* monoclinic Pt₃Ni₇ (100) (C2/m), d_slab = 12.8 Å: r²SCAN net moment 0.71 μB per atom
* hexagonal CePd₂In (101̄0) (P6₃/mmc), d_slab = 11.9 Å: PBEsol surface energy 1.52 J/m²
* tetragonal Mo₄BSi (P4/mcc): PBEsol volume 13.1 Å³ per atom
* orthorhombic Ta₆NbMo (Cmmm): r²SCAN density of states within about 0.4 eV of the Fermi level 1.202 states/eV per atom
* BaCaSn, (001) film, about 10 Å thick, with Pd for the outermost Ba: HISS theoretical band gap 0.00 eV
* zincblende ZnPo (110), d_slab = 15.5 Å: r²SCAN electron affinity 4.03 eV
* rocksalt MgO: r²SCAN+D3(BJ) theoretical widest gap near the Fermi level 5.835 eV, theoretical gap between filled and empty levels 5.835 eV [lab value: band gap 7.7 eV (direct, optical)]
* tetragonal MnNi₆Cd (P4/mmm): r²SCAN volume 11.9 Å³ per atom
* orthorhombic Cs₂PdSeTe (Imm2), neutral native Cs interstitial, calculated in a cell of 35 atoms: r²SCAN largest shift of a host atom 1.184 Å
* cubic TiAl₃ (111), d_slab = 11.4 Å: r²SCAN surface energy 1.08 J/m²
* hexagonal WMo₂VTe₈ (P6̄m2), Cr substitutional on W, substitution level 1/4: rVV10 net spin moment of the cell 4 μB, largest spin moment on one atom 1.029 μB
* CrIr5 (Cmmm): PBEsol lowest optical phonon at the zone centre (negative if imaginary) 118.0 cm⁻¹
* β-LiFePO₄, neutral P antisite on the Li site, 28-atom supercell, referenced to the pure elements: vdW-DF-C09 (remark: doubtful: it includes the strain energy of another functional's geometry) defect formation energy 6.38 eV
* hexagonal Ti₃FeAl₃Si₂ (P6̄2m), vanadium substitutional on Ti, x_V = 11.1%: MS0 density of states within about 0.4 eV of the Fermi level 0.682 states/eV per atom
* monoclinic SbSeCl (P2₁/m), ultrathin sheet, 1-layer: G0W0+BSE binding energy of the lowest direct exciton 0.772 eV, energy of the lowest bright exciton 2.270 eV
* tetragonal ordered Ga₀.₆Al₀.₄As (100) (I4̄m2), d_slab = 6.0 Å: LDA (remark: doubtful: it includes the strain energy of another functional's geometry) surface energy 0.90 J/m²